DFT results

Calculations on Cs2PoTeO6 (#225) with DFT (r2SCAN) yield an E_b (hydrogenic donor) of 0.080 meV, an effective donor Bohr radius a_D of 397.0 angstrom and a static dielectric constant for point-charge screening of 236.7.